Within r2SCAN, FeSi2 (space group P4/mmm) is found to have a N(E) within ~0.4 eV of EF of 0.380 states/eV per atom.

Within r2SCAN+rVV10, a Pb atom occupying a Si lattice site in β-dimagnesium silicate (1 out of 8) (remark: doubtful: the cell isn't fully relaxed) is found to have a theoretical maximum gap around the Fermi energy of 2.766 eV and a theoretical E_LUMO − E_HOMO of 2.766 eV. As measured, undoped Mg2SiO4 (forsterite, Pnma) has a band gap of 8.7 eV (300 K, normal-incidence specular reflectance).